Simulation summary

The reaction Nb-O + HBr → Nb-Br + H-O of one molecule with one Nb-O bond in amorphous phase of Nb$_{2}$O$_{5}$ (state: product, site: one 3.39 Å bond selected for low TS energy, attacked Nb neighbours: 5 O, leaving O neighbours: 2 Nb, angles to the bond at O: 113°, 134°) was studied in r²SCAN+rVV10 (remark: a learned potential made the glass; other bonds change too; the molecule falls apart with no barrier; the attacked bond doesn't fully break), where its r(Nb_attacked–O_leaving) equals 3.42 Å, its r(Nb_attacked–Br_molecule) equals 2.80 Å, its distance d(Br–H) between the molecule's Br and the H being transferred equals 2.70 Å and its distance between the leaving O and the transferred H equals 0.98 Å.